{"formula": "clean AlN(000-1) with a 2×2 Al-adatom reconstruction", "case": "neutral B atom on Al's site, 1.00 nm² simulation cell", "xc": "r2SCAN+rVV10", "remark": "this method missed its lab check", "segregation energy from layer 6 to the adatom position, negative if favored [eV]": -1.63, "segregation energy from the sixth atomic layer to the second atomic layer, negative if favourable [eV]": -0.94, "ΔE_seg (L6 → L4), <0 favourable [eV]": -0.12}